With r²SCAN, we obtain for the Fe_Pd defect in PbPdF₄ in I4/mcm (substituted fraction x = 1/4) a net spin moment of the cell of 4.009 μB and a largest spin moment on one atom of 3.571 μB.

With GGA-PBEsol, we obtain for the Ta_Sn defect in chalcopyrite CdSnP₂ in I4̄2d (substituted fraction x = 1/8) (remark: doubtful: the k-mesh, or the interpolation on it, may be too coarse) a net spin moment of the cell of 0.926 μB.